Simulation summary

1. monoclinic La4Pt2Ga5 (P2/m, monoclinic): r²SCAN N(E_F) with SOC 0.67 per eV per atom
2. monoclinic Ta2V3C4 (C2/m, monoclinic): r²SCAN N(E_F) with SOC 0.41 per eV per atom, cohesive energy including spin-orbit coupling 7.19 eV per atom
3. tetragonal WMoGe4 (P4/mmm, tetragonal): r²SCAN N(E_F) with SOC 0.17 per eV per atom
4. orthorhombic TmSnGe (Cmcm, orthorhombic): r²SCAN N(E_F) with SOC 0.39 per eV per atom